C₁₅H₁₀O₂ (P1̄) / DFT (LDA) / calculated band gap 1.81 eV
Hf₂Br₅Cl (Amm2) / HSE06+D3(BJ) / calculated band gap 0.68 eV